Calculations on indium at the silicon position in scheelite-type zirconium silicate (on 1 of 10 sublattice sites) with PBEsol yield a net spin moment of the cell of 0.996 μB and a largest spin moment on one atom of 0.073 μB. Calculations on chlorine at the iodine position (site 1 of 4) in Rb$_2$FeI$_4$ (P2$_1$, no. 4) (on 1 of 16 sublattice sites) with AK13 yield a net spin moment of the cell of 16 μB and a largest spin moment on one atom of 3.552 μB. Calculations on bismuth at the selenium position in 2H-zinc selenide (on 1 of 18 sublattice sites) with PBEsol (remark: doubtful: the moment doesn't fit the electron count, so bands are partly filled on this k-mesh) yield a net spin moment of the cell of 0.501 μB and a largest spin moment on one atom of 0.097 μB. Calculations on a neutral O vacancy (site 3 of 5) in V2O5 (Cc) (28-atom cell) with SCAN+rVV10 yield a net spin moment of the cell of 2 μB and a largest spin moment on one atom of 0.823 μB. Calculations on a neutral H interstitial in Zn5S4Te (I-4) (30-atom cell) with GAM yield a net spin moment of the cell of 1 μB and a largest spin moment on one atom of 0.229 μB. With rVV10, we obtain for N substituting for O (site 2 of 2) in CaSn2O3 (Pnma) (4.17% N) a net spin moment of the cell of 1 μB and a largest spin moment on one atom of 0.449 μB. Calculations on a neutral missing rubidium atom in CsRbCdHgSb$_2$ (P3m1, no. 156) (24-atom simulation cell) with vdW-DF-cx (remark: doubtful) yield a net spin moment of the cell of 0.280 μB and a largest spin moment on one atom of 0.046 μB. Calculations on germanium at the phosphorus position (site 4 of 8) in Ga$_5$Al$_3$P$_8$ (Cm, no. 8) (on 1 of 16 sublattice sites) with LDA (remark: doubtful: the moment doesn't fit the electron count, so bands are partly filled on this k-mesh) yield a net spin moment of the cell of 0.548 μB and a largest spin moment on one atom of 0.192 μB.